First-principles data

amorphous Al2O3 at a coverage of 7.2 OH/nm² after conversion of one O-H* site to O-Ru(CO)3(tmm·H)* by Ru(tmm)(CO)3 with no gaseous byproduct, reaction Ru(CO)3(tmm·H)* + H2 → Ru(CO)2(tmm·H)(H2)* + CO, A = 1.11 nm² per cell
functional: rev-vdW-DF2//r²SCAN+rVV10
remark: not checked against measurements; a higher saddle may lie on the way; a lower path may exist; one patch of a glass that a learned potential made; the ligand could probably leave far faster unaided; the precursor's own reaction is doubtful; the saddle covers only part of the step; the saddle may be that of another motion; the slab has a lower form
activation barrier from the adsorbed state: 1.44 eV
saddle-point energy relative to the isolated reactants: 1.32 eV

methylated amorphous SiO2 with 2.8 Si-CH3/nm² and 1.4 OH/nm² (model of SiOCH), reaction HexSH → C6H13S* + H* (by S-H scission, opening one of the surface's Si-O bonds; HexSH = hexanethiol), A = 1.45 nm² per cell
functional: rev-vdW-DF2//r²SCAN+rVV10
remark: r2SCAN+rVV10 missed its lab check on barriers; one patch of a glass that a learned potential made; the slab may have a lower form
activation barrier from the adsorbed state: 1.75 eV
saddle-point energy relative to the isolated reactants: 0.94 eV

slab of Si0.5Ge0.5(100) with OH and H bonded to the Si and Ge atoms of each dimer, respectively, on alternating sides of the row, etch step (*Ge)(*GeH)(*Si)Si(OH) + H2O(g) → (*Ge)(*Si)Si(OH)2 + *GeH2 (H2O breaking the Si-Ge dimer bond), silicon atom with starting bonds of 1.66 Å to oxygen, 2.36 Å to silicon and 2.40 and 2.46 Å to germanium, losing the 2.46 Å bond, 1.22 nm² simulation cell
functional: HSE06-D3(BJ)//r²SCAN+rVV10 with a ωB97M-V cluster correction
remark: r2SCAN+rVV10 missed its lab check on barriers; one random arrangement of the alloy
activation energy from the adsorbed state: 1.40 eV
ΔE_TS vs. isolated reactants: 0.78 eV
reverse barrier: 1.86 eV

otherwise clean (10-10) surface of GaN subjected to +3.0% strain in the surface plane, reaction H* + H* → H2(g) (recombinative desorption) at two bonded surface atoms (Ga-H and N-H), A = 1.40 nm² per surface cell
functional: ωB97M-V//r²SCAN+rVV10
remark: r2SCAN+rVV10 missed its lab check on barriers
E_a: 2.60 eV
activation energy of the reverse reaction starting from the adsorbed products: 0.80 eV

otherwise hydrogen-terminated 4H-SiC(000-1) surface with steps one bilayer high, reaction F* + H* → HF(g) (recombinative desorption) at an atom of a step's edge and a top atom bonded to it (Si-F and C-H), A = 2.62 nm² per surface cell
functional: rev-vdW-DF2//r²SCAN+rVV10
remark: r2SCAN+rVV10 missed its lab check on barriers; the saddle may be that of another motion
E_a: 3.85 eV
activation energy of the reverse reaction starting from the adsorbed products: 0.00 eV
overall activation energy, largest rise from any state to a later one, with desorption included: 4.16 eV

wurtzite CoO(0001) with 5.7 bridging OH per nm² (a model of native cobalt oxide), reaction C6H6N* + H2 → aniline + H* at a full inhibitor layer of aniline (bound by aniline + OH* → C6H6N* + H2O; 3.6 per nm²), A = 1.40 nm² per cell
functional: HSE06-D3(BJ)//r²SCAN+rVV10
remark: r2SCAN+rVV10 missed its lab check on layers' densities and losses; includes a rearrangement of the surface; the reference surface relaxed to a lower form; the surface rearranged as it relaxed
activation barrier from the adsorbed state: 0.51 eV

amorphous HfO2 with 6.7 OH per nm², reaction O-H* + Ru(EtCp)2 → O-Ru(EtCp)* + EtCpH (Ru(EtCp)2 = bis(ethylcyclopentadienyl)ruthenium) at a full inhibitor layer of acetylacetone (enol) (bound by Hacac + OH* → C5H7O2* + H2O; 3.3 per nm²), 1.19 nm² cell
functional: HSE06-D3(BJ)//r²SCAN+rVV10
remark: not checked against measurements; a higher saddle may lie on the way; a surface atom is drawn up, over an unknown barrier; an unconfirmed saddle; crowded by its periodic images; one patch of a glass that a learned potential made
activation barrier from the adsorbed state: 4.72 eV

amorphous Si3N4 with surface densities of 4.3 NH2 and 4.3 NH per nm², reaction Mo(PhEt)2 → Mo(PhEt)* + PhEt (Mo(PhEt)2 = bis(ethylbenzene)molybdenum) at a full inhibitor layer of butanal (bound by butanal → C4H8O*; 0.9 per nm²), A = 1.16 nm² per cell
functional: HSE06-D3(BJ)//r²SCAN+rVV10
remark: not checked against measurements; crowded by its periodic images; from a constrained structure, not a true saddle; its edge-sharing tetrahedra may be unusually reactive; one patch of a glass that a learned potential made; the slab has a lower form
activation barrier from the adsorbed state: 1.63 eV

(2×1) phase of H-capped Si(001), reaction GeCl2(g) + H* → GeHCl2* (insertion in a surface bond) at a surface Si atom, in-plane supercell area of 2.36 nm²
functional: RPBE//r²SCAN+rVV10
remark: not checked against measurements
activation energy from the adsorbed state: 1.05 eV
ΔE_TS (vs. separated reactants): 1.37 eV
reverse barrier: 1.52 eV
effective barrier (largest climb from any state to a later one along the reaction path): 1.37 eV

clean AlN(0001)-2×2 with Al adatoms, reaction NH3(g) → NH2* + H* (dissociative adsorption; NH2 goes to the Al rest atom and H to the Al adatom) at an adatom and the nearest rest atom (bare Al and bare Al), 1.00 nm² cell
functional: RPBE//r²SCAN+rVV10
remark: r2SCAN+rVV10 missed its lab check on barriers
activation energy from the adsorbed state: 0.92 eV
ΔE_TS (vs. separated reactants): -0.48 eV
reverse barrier: 0.85 eV

hydroxylated cubic bixbyite Y2O3(111) with 3.1 bridging OH groups per nm², reaction O-H* + HfCl4 → O-HfCl3* + HCl (first ligand exchange), A = 1.94 nm² per surface cell
functional: r²SCAN+rVV10
remark: this method missed its lab check on barriers; a barrierless path may exist; a lower path may exist; the saddle may be that of another motion
activation energy from the adsorbed state: 1.60 eV
energy of the transition state above the separated reactants: -2.05 eV

bare copper(111), reaction C6H13S* → C6H13* + S* at a full inhibitor layer of hexanethiol (bound by HexSH → C6H13S* + ½ H2; 6.1 per nm²), A = 1.48 nm² per cell
functional: optB88-vdW//r²SCAN+rVV10
remark: r2SCAN+rVV10 missed its lab check on layers' densities and losses
E_a: 1.40 eV

otherwise clean GaAs(001)-c(4×4)β, reaction C2H5* → H* + C2H4(g) (β-hydride elimination; the group's β H atom goes to a surface As atom that is bonded to its site) at the two atoms of one dimer (As-C2H5 and bare As), middle dimer in its block, cell area 1.28 nm²
functional: HSE06-D3(BJ)//r²SCAN+rVV10
remark: not checked against measurements; a higher saddle may lie on the way; a lower path may exist; the saddle covers only part of the step
E_a: 2.03 eV

clean (110) face of GaAs, reaction Bi (adatom) + As (top layer) → Bi (top layer) + As (adatom) (an adatom's exchange into the top layer), A = 1.35 nm² per surface cell
functional: rev-vdW-DF2//r²SCAN+rVV10
remark: not checked against measurements; a lower path may exist
E_a: 1.36 eV
reverse barrier: 0.59 eV